Calculated properties

H/Si(001)-(2×1) with ε∥ = −1.5%, reaction Si3H8(g) + H* → SiH3* + Si2H6(g) (exchange with a surface group; the molecule's Si atom gives one of its own H atoms to the leaving group, and takes the surface's) at a surface Si atom, surface cell area 2.29 nm² / rev-vdW-DF2//r²SCAN+rVV10 (remark: not checked against measurements; a higher saddle may lie on the way) / activation barrier from the adsorbed state: 1.78 eV / ΔE_TS with reactants at infinite separation as reference: 1.35 eV / reverse activation energy from the adsorbed products: 1.92 eV / overall kinetic barrier for reaction and desorption (largest cumulative climb between any state and a later one): 1.78 eV
a-SiO2 slab with 4.1 surface OH per nm², reaction O-H* + SiH2(NEt2)2 → O-SiH(NEt2)2* + H2 (SiH2(NEt2)2 = bis(diethylamino)silane), 1.45 nm² surface unit cell / r²SCAN+rVV10 (remark: this method missed its lab check on barriers; one patch of a glass that a learned potential made; the adsorbed and transition states count from slightly different forms of the surface; the slab has a lower form) / E_a from the adsorbed state: 1.37 eV
Si0.5Ge0.5(100)-2×1 capped with one H per dimer atom, etch step (*Ge)(*Si)SiF2 + HF(g) + H2O(g) → (*Si)SiF3 + *GeH + H2O(g) (HF breaking the Si-Ge back bond, with H2O as the proton's relay; once the site has reacted with 1 HF), site with one Si initially bonded to two F (1.60, 1.60 Å), one Si (2.35 Å) and one Ge (2.38 Å), cell area 1.22 nm² / RPBE//r²SCAN+rVV10 (remark: r2SCAN+rVV10 missed its lab check on barriers; a lower path may exist; one random arrangement of the alloy) / intrinsic activation energy (relative to the adsorbed reactant): 1.40 eV / saddle-point energy relative to the separated reactants: 1.18 eV / reverse activation energy from the adsorbed products: 1.39 eV
(0001)-oriented beta-Si3N4 with surface concentrations of 6.0 NH2/nm2 and 6.0 NH/nm2, reaction N-H* + SiH3(NiPr2) → N-SiH2(NiPr2)* + H2 (first ligand exchange), 1.50 nm² surface cell / RPBE//r²SCAN+rVV10 (remark: r2SCAN+rVV10 missed its lab check on barriers; a higher saddle may lie on the way) / E_a (from the adsorbed state): 1.65 eV / saddle-point energy relative to the reactant asymptote: 2.03 eV / reverse activation energy relative to the adsorbed products: 2.08 eV / overall kinetic barrier (largest E_later − E_earlier over all pairs of states, counting desorption): 2.03 eV
a-HfO2 slab with 6.7 surface OH per nm², reaction HfCp2Cl2 → HfC10H10Cl* + Cl* (HfCp2Cl2 = dichlorobis(cyclopentadienyl)hafnium), 1.19 nm² surface unit cell / ωB97M-V//r²SCAN+rVV10 (remark: r2SCAN+rVV10 missed its lab check on barriers; one patch of a glass that a learned potential made; the saddle covers only part of the step) / E_a from the adsorbed state: 1.22 eV / ΔE‡ relative to the separated reactants: -0.30 eV
fluorine-functionalized amorphous Al2O3 at a coverage of 7.2 F/nm², reaction MoF6 → MoF5* + F*, 1.11 nm² surface unit cell / optB88-vdW//r²SCAN+rVV10 (remark: r2SCAN+rVV10 missed its lab check on barriers; a lower, reacted state exists; includes a rearrangement of the surface; one patch of a glass that a learned potential made; the slab has a lower form) / E_a from the adsorbed state: 0.03 eV